formula & case & functional & remark & Franck–Condon level for +2 → +1 above the valence band top of 4H-SiC [eV] & Franck-Condon shift in the final state of the +2 → +1 charge transition [eV] & Franck–Condon level for +1 → +2 above the valence band top of 4H-SiC [eV] & Franck-Condon shift in the final state of the +1 → +2 charge transition [eV] & mass-weighted distortion ΔQ (+2/+1) [amu^½ Å] \\
\hline
interstitial C near the interface of nitrided SiO2 on the polar faces of 4H-SiC & 0.4 Å into the 4H-SiC from interface 1, the Si face, (0001), of 4H-SiC against nitrided SiO2, bonded to 4 Si at charge +2, bonded to 4 Si at charge -2 & HSE06 hybrid DFT & one site in one model; the defect moves or rebonds away from this site; a charge may be bound only by the small cell; its depth differs with its charge; this method missed its lab check & 1.26 & 0.66 & -0.04 & 0.64 & 1.5 \\